Simulation summary

compound	space group	case	theory	frequency of the lowest Γ-point optical mode (negative values denote imaginary frequencies) [cm-1]	average ε_∞
Mg₃ZnO₄	P4/mmm, No. 123	uniaxial strain ∥ [001]: -1.2%	PBE	145.0	3.662